Computed values

polar orthorhombic (Pca21) ZrO2 with Er on 6.25% of the cation sites and compensating vacancies on 1.56% of the O sites, (111) film at 0% biaxial strain, one quasi-random Zr30Er2O63 cell, single domain, axis 1 the long one and 3 along the polarization as counted from fluorite; r2SCAN+rVV10 (remark: not checked against measurements); elastic stiffness constant C$_{44}$: 81 GPa; elastic stiffness constant C$_{55}$: 77 GPa; elastic stiffness constant C$_{66}$: 112 GPa
chromium-doped HfO$_2$ in the polar Pca2_1 phase, Cr on 18.8% of cation sites with compensating V_O on 4.69% of O sites, zero stress, single Hf$_{26}$Cr$_6$O$_{61}$ SQS, single domain, axis 1 ∥ long axis, axis 3 ∥ P (fluorite reference); HSE06 hybrid DFT (remark: not checked against measurements); elastic stiffness constant C$_{44}$: 82 GPa; elastic stiffness constant C$_{55}$: 41 GPa; elastic stiffness constant C$_{66}$: 79 GPa
polar orthorhombic (Pca21) ZrO2 with Gd on 3.12% of the cation sites and Nb on 3.12% of the cation sites, stress-free, one quasi-random Zr30GdNbO64 cell, single domain, axis 1 the long one and 3 along the polarization as counted from fluorite; r2SCAN+rVV10 (remark: not checked against measurements); elastic stiffness constant C$_{44}$: 86 GPa; elastic stiffness constant C$_{55}$: 87 GPa; elastic stiffness constant C$_{66}$: 124 GPa
La,Ta-codoped polar orthorhombic ZrO$_2$ (Pca2₁) with 3.12% La and 3.12% Ta on the cation sites, zero stress, single Zr$_{30}$LaTaO$_{64}$ SQS, single domain, axis 1 ∥ long axis, axis 3 ∥ P (fluorite reference); r2SCAN meta-GGA (remark: not checked against measurements); elastic stiffness constant C$_{44}$: 84 GPa; elastic stiffness constant C$_{55}$: 79 GPa; elastic stiffness constant C$_{66}$: 116 GPa
polar orthorhombic Pca2_1 phase of ZrO$_2$ with 12.5% of its cations replaced by Y plane by plane in adjacent planes normal to its a axis and 3.12% of its O sites vacant for charge compensation, at zero stress, Zr$_{28}$Y$_4$O$_{62}$ supercell without domain walls, tensor axes: 1 long axis, 3 along P (P = 0 in fluorite); HSE06 hybrid DFT (remark: not checked against measurements; the polar phase is strongly distorted); elastic stiffness constant C$_{44}$: 62 GPa; elastic stiffness constant C$_{55}$: 56 GPa; elastic stiffness constant C$_{66}$: 87 GPa
Sc,V-codoped polar orthorhombic ZrO$_2$ (Pca2₁) with 3.12% Sc and 3.12% V on the cation sites, zero stress, single Zr$_{30}$ScVO$_{64}$ SQS, single domain, axis 1 ∥ long axis, axis 3 ∥ P (fluorite reference); DFT-LDA (remark: not checked against measurements); elastic stiffness constant C$_{44}$: 81 GPa; elastic stiffness constant C$_{55}$: 83 GPa; elastic stiffness constant C$_{66}$: 118 GPa
polar orthorhombic (Pca21) ZrO2 with Be on 3.12% of the cation sites and compensating vacancies on 1.56% of the O sites, (111) film at +2% biaxial strain, one quasi-random Zr31BeO63 cell, single domain, axis 1 the long one and 3 along the polarization as counted from fluorite; r2SCAN meta-GGA (remark: not checked against measurements; the polar phase is strongly distorted); elastic stiffness constant C$_{44}$: 70 GPa; elastic stiffness constant C$_{55}$: 37 GPa; elastic stiffness constant C$_{66}$: 75 GPa
polar orthorhombic (Pca21) Hf0.5Zr0.5O2 with uncompensated vacancies on 1.56% of the O sites, (111) film at -2% biaxial strain, one quasi-random Hf16Zr16O63 cell, single domain, axis 1 the long one and 3 along the polarization as counted from fluorite; r2SCAN meta-GGA (remark: not checked against measurements); elastic stiffness constant C$_{44}$: 93 GPa; elastic stiffness constant C$_{55}$: 97 GPa; elastic stiffness constant C$_{66}$: 137 GPa
yttrium-doped ZrO$_2$ in the polar Pca2_1 phase, Y on 6.25% of cation sites with compensating V_O on 1.56% of O sites, (001)-oriented film, ε = +1% (biaxial), one Zr$_{30}$Y$_2$O$_{63}$ special quasirandom structure, monodomain, x1 along the long cell axis, x3 along P referenced to fluorite; r2SCAN meta-GGA (remark: not checked against measurements); elastic stiffness constant C$_{44}$: 77 GPa; elastic stiffness constant C$_{55}$: 63 GPa; elastic stiffness constant C$_{66}$: 96 GPa
calcium-doped HfO$_2$ in the polar Pca2_1 phase, Ca on 3.12% of cation sites with compensating V_O on 1.56% of O sites, (001)-oriented film, ε = -1% (biaxial), one Hf$_{31}$CaO$_{63}$ special quasirandom structure, monodomain, x1 along the long cell axis, x3 along P referenced to fluorite; r2SCAN+rVV10 (remark: not checked against measurements); elastic stiffness constant C$_{44}$: 96 GPa; elastic stiffness constant C$_{55}$: 96 GPa; elastic stiffness constant C$_{66}$: 137 GPa
Sc/F co-substituted polar orthorhombic ZrO$_2$, Sc at 3.12% of the cation sublattice and F at 1.56% of the anion sublattice, zero stress, single Zr$_{31}$ScO$_{63}$F SQS, single domain, axis 1 ∥ long axis, axis 3 ∥ P (fluorite reference); HSE06 hybrid DFT (remark: not checked against measurements); elastic stiffness constant C$_{44}$: 89 GPa; elastic stiffness constant C$_{55}$: 82 GPa; elastic stiffness constant C$_{66}$: 120 GPa
polar orthorhombic ZrO$_2$ (Pca2₁) with N on 3.12% of anion sites, charge-compensated by vacancies on 1.56% of O sites, film orientation: (001), biaxial strain: -2%, cell: Zr$_{32}$O$_{61}$N$_2$, single domain, long axis: 1, polarization direction (fluorite reference): 3; r2SCAN+rVV10 (remark: not checked against measurements); elastic stiffness constant C$_{44}$: 85 GPa; elastic stiffness constant C$_{55}$: 94 GPa; elastic stiffness constant C$_{66}$: 134 GPa
gadolinium-doped ZrO$_2$ in the polar Pca2_1 phase, Gd on 12.5% of cation sites with compensating V_O on 3.12% of O sites, (001)-oriented film, ε = 0% (biaxial), one Zr$_{28}$Gd$_4$O$_{62}$ special quasirandom structure, monodomain, x1 along the long cell axis, x3 along P referenced to fluorite; r2SCAN meta-GGA (remark: not checked against measurements; a more distorted form of the stress-free polar phase is lower); elastic stiffness constant C$_{44}$: 69 GPa; elastic stiffness constant C$_{55}$: 63 GPa; elastic stiffness constant C$_{66}$: 94 GPa
Zn,W-codoped polar orthorhombic ZrO$_2$ (Pca2₁) with 3.12% Zn and 3.12% W on the cation sites, zero stress, single Zr$_{30}$ZnWO$_{64}$ SQS, single domain, axis 1 ∥ long axis, axis 3 ∥ P (fluorite reference); r2SCAN meta-GGA (remark: not checked against measurements); elastic stiffness constant C$_{44}$: 81 GPa; elastic stiffness constant C$_{55}$: 75 GPa; elastic stiffness constant C$_{66}$: 107 GPa
polar orthorhombic (Pca21) HfO2 with La on 12.5% of the cation sites and compensating vacancies on 3.12% of the O sites, with the dopants clustered on neighbouring sites, stress-free, Hf28La4O62 cell, single domain, axis 1 the long one and 3 along the polarization as counted from fluorite; r2SCAN meta-GGA (remark: not checked against measurements; the polar phase is strongly distorted); elastic stiffness constant C$_{44}$: 64 GPa; elastic stiffness constant C$_{55}$: 63 GPa; elastic stiffness constant C$_{66}$: 96 GPa
polar orthorhombic (Pca21) Hf0.5Zr0.5O2 with Ca on 6.25% of the cation sites and compensating vacancies on 3.12% of the O sites, stress-free, one quasi-random Hf15Zr15Ca2O62 cell, single domain, axis 1 the long one and 3 along the polarization as counted from fluorite; DFT (PBEsol) (remark: not checked against measurements); elastic stiffness constant C$_{44}$: 78 GPa; elastic stiffness constant C$_{55}$: 72 GPa; elastic stiffness constant C$_{66}$: 102 GPa
La/F co-substituted polar orthorhombic HfO$_2$, La at 6.25% of the cation sublattice and F at 3.12% of the anion sublattice, zero stress, single Hf$_{30}$La$_2$O$_{62}$F$_2$ SQS, single domain, axis 1 ∥ long axis, axis 3 ∥ P (fluorite reference); DFT (PBEsol) (remark: not checked against measurements); elastic stiffness constant C$_{44}$: 84 GPa; elastic stiffness constant C$_{55}$: 80 GPa; elastic stiffness constant C$_{66}$: 117 GPa
In,Ta-codoped polar orthorhombic Hf$_{0.5}$Zr$_{0.5}$O$_2$ (Pca2₁) with 3.12% In and 3.12% Ta on the cation sites, zero stress, single Hf$_{15}$Zr$_{15}$InTaO$_{64}$ SQS, single domain, axis 1 ∥ long axis, axis 3 ∥ P (fluorite reference); DFT (PBEsol) (remark: not checked against measurements); elastic stiffness constant C$_{44}$: 85 GPa; elastic stiffness constant C$_{55}$: 86 GPa; elastic stiffness constant C$_{66}$: 125 GPa
Pca2₁ Hf$_{0.5}$Zr$_{0.5}$O$_2$ with 6.25% Ti on the cation sites, zero stress, single Hf$_{15}$Zr$_{15}$Ti$_2$O$_{64}$ SQS, single domain, axis 1 ∥ long axis, axis 3 ∥ P (fluorite reference); r2SCAN+rVV10 (remark: not checked against measurements); elastic stiffness constant C$_{44}$: 90 GPa; elastic stiffness constant C$_{55}$: 86 GPa; elastic stiffness constant C$_{66}$: 129 GPa
yttrium-doped ZrO$_2$ in the polar Pca2_1 phase, Y on 18.8% of cation sites with compensating V_O on 4.69% of O sites, zero stress, single Zr$_{26}$Y$_6$O$_{61}$ SQS, single domain, axis 1 ∥ long axis, axis 3 ∥ P (fluorite reference); HSE06 hybrid DFT (remark: not checked against measurements; the polar phase is strongly distorted; a more distorted form of the stress-free polar phase is lower); elastic stiffness constant C$_{44}$: 65 GPa; elastic stiffness constant C$_{55}$: 54 GPa; elastic stiffness constant C$_{66}$: 74 GPa
scandium-doped Hf$_{0.5}$Zr$_{0.5}$O$_2$ in the polar Pca2_1 phase, Sc on 6.25% of cation sites with compensating V_O on 1.56% of O sites, (001)-oriented film, ε = +3% (biaxial), one Hf$_{15}$Zr$_{15}$Sc$_2$O$_{63}$ special quasirandom structure, monodomain, x1 along the long cell axis, x3 along P referenced to fluorite; r2SCAN+rVV10 (remark: not checked against measurements); elastic stiffness constant C$_{44}$: 77 GPa; elastic stiffness constant C$_{55}$: 52 GPa; elastic stiffness constant C$_{66}$: 85 GPa
Y,Ta-codoped polar orthorhombic HfO$_2$ (Pca2₁) with 6.25% Y and 6.25% Ta on the cation sites, (001)-oriented film, ε = +2% (biaxial), one Hf$_{28}$Y$_2$Ta$_2$O$_{64}$ special quasirandom structure, monodomain, x1 along the long cell axis, x3 along P referenced to fluorite; r2SCAN meta-GGA (remark: not checked against measurements); elastic stiffness constant C$_{44}$: 87 GPa; elastic stiffness constant C$_{55}$: 59 GPa; elastic stiffness constant C$_{66}$: 101 GPa
polar orthorhombic (Pca21) HfO$_2$, (101) film, -3% biaxial strain, single domain, axis 1 = long axis, axis 3 ∥ P (fluorite reference); r2SCAN+rVV10 (remark: not checked against measurements); elastic stiffness constant C$_{44}$: 107 GPa; elastic stiffness constant C$_{55}$: 110 GPa; elastic stiffness constant C$_{66}$: 159 GPa
Pca2₁ HfO$_2$ with 9.38% Ti on the cation sites, zero stress, single Hf$_{29}$Ti$_3$O$_{64}$ SQS, single domain, axis 1 ∥ long axis, axis 3 ∥ P (fluorite reference); r2SCAN+rVV10 (remark: not checked against measurements); elastic stiffness constant C$_{44}$: 92 GPa; elastic stiffness constant C$_{55}$: 86 GPa; elastic stiffness constant C$_{66}$: 133 GPa
gadolinium-doped HfO$_2$ in the polar Pca2_1 phase, Gd on 12.5% of cation sites with compensating V_O on 3.12% of O sites, (111)-oriented film, ε = +2% (biaxial), one Hf$_{28}$Gd$_4$O$_{62}$ special quasirandom structure, monodomain, x1 along the long cell axis, x3 along P referenced to fluorite; DFT (PBEsol) (remark: not checked against measurements); elastic stiffness constant C$_{44}$: 55 GPa; elastic stiffness constant C$_{55}$: 44 GPa; elastic stiffness constant C$_{66}$: 72 GPa
Y-doped, O-deficient Pca2_1 HfO$_2$ with Y on 6.25% of cation sites and O vacancies on 1.56% (charge-compensating) plus 1.56% (uncompensated) of the O sites, zero stress, single Hf$_{30}$Y$_2$O$_{62}$ SQS, single domain, axis 1 ∥ long axis, axis 3 ∥ P (fluorite reference); r2SCAN+rVV10 (remark: not checked against measurements); elastic stiffness constant C$_{44}$: 91 GPa; elastic stiffness constant C$_{55}$: 86 GPa; elastic stiffness constant C$_{66}$: 122 GPa
strontium-doped HfO$_2$ in the polar Pca2_1 phase, Sr on 6.25% of cation sites with compensating V_O on 3.12% of O sites, (111)-oriented film, ε = -2% (biaxial), one Hf$_{30}$Sr$_2$O$_{62}$ special quasirandom structure, monodomain, x1 along the long cell axis, x3 along P referenced to fluorite; r2SCAN+rVV10 (remark: not checked against measurements); elastic stiffness constant C$_{44}$: 90 GPa; elastic stiffness constant C$_{55}$: 82 GPa; elastic stiffness constant C$_{66}$: 108 GPa
barium-doped HfO$_2$ in the polar Pca2_1 phase, Ba on 3.12% of cation sites with compensating V_O on 1.56% of O sites, (001)-oriented film, ε = +2% (biaxial), one Hf$_{31}$BaO$_{63}$ special quasirandom structure, monodomain, x1 along the long cell axis, x3 along P referenced to fluorite; DFT-LDA (remark: not checked against measurements); elastic stiffness constant C$_{44}$: 88 GPa; elastic stiffness constant C$_{55}$: 78 GPa; elastic stiffness constant C$_{66}$: 110 GPa
strontium-doped Hf$_{0.5}$Zr$_{0.5}$O$_2$ in the polar Pca2_1 phase, Sr on 3.12% of cation sites with compensating V_O on 1.56% of O sites, (001)-oriented film, ε = -1% (biaxial), one Zr$_{16}$Hf$_{15}$SrO$_{63}$ special quasirandom structure, monodomain, x1 along the long cell axis, x3 along P referenced to fluorite; r2SCAN meta-GGA (remark: not checked against measurements); elastic stiffness constant C$_{44}$: 90 GPa; elastic stiffness constant C$_{55}$: 87 GPa; elastic stiffness constant C$_{66}$: 124 GPa
polar orthorhombic (Pca21) Hf0.5Zr0.5O2 with Ge on 6.25% of the cation sites, (001) film at +1% biaxial strain, one quasi-random Hf15Zr15Ge2O64 cell, single domain, axis 1 the long one and 3 along the polarization as counted from fluorite; DFT-LDA (remark: not checked against measurements); elastic stiffness constant C$_{44}$: 83 GPa; elastic stiffness constant C$_{55}$: 67 GPa; elastic stiffness constant C$_{66}$: 106 GPa
polar orthorhombic (Pca21) Hf0.5Zr0.5O2 with Te on 3.12% of the cation sites, stress-free, one quasi-random Zr16Hf15TeO64 cell, single domain, axis 1 the long one and 3 along the polarization as counted from fluorite; DFT (PBEsol) (remark: not checked against measurements); elastic stiffness constant C$_{44}$: 86 GPa; elastic stiffness constant C$_{55}$: 88 GPa; elastic stiffness constant C$_{66}$: 123 GPa
polar orthorhombic (Pca21) Hf$_{0.5}$Zr$_{0.5}$O$_2$, (111)-oriented film, ε = +3% (biaxial), one Hf$_{16}$Zr$_{16}$O$_{64}$ special quasirandom structure, monodomain, x1 along the long cell axis, x3 along P referenced to fluorite; r2SCAN meta-GGA (remark: not checked against measurements); elastic stiffness constant C$_{44}$: 77 GPa; elastic stiffness constant C$_{55}$: 30 GPa; elastic stiffness constant C$_{66}$: 89 GPa